Simulation summary

r²SCAN gives CaCu2P2 (space group I4/mmm) an electronic DOS in a window of about ±0.4 eV centered on the Fermi energy of 0.261 states/eV per atom.